* chalcopyrite P2SiZn: DFT-HSE06 calculated band gap 2.00 eV; vs experiment: band gap = 2.1 eV (chalcopyrite)